{"formula": "Ar + Tl system (two neutral atoms in free space)", "case": "vs. E_cm, classical scattering on the repulsive part of V(r), lowest state found", "xc": "scalar-relativistic PBE0", "remark": "not checked against measurements", "σ_m at 100 eV [Å²]": 4.77, "σ_m at 300 eV [Å²]": 2.87, "σ_m at 1000 eV [Å²]": 1.54, "σ_m at 3000 eV [Å²]": 0.792}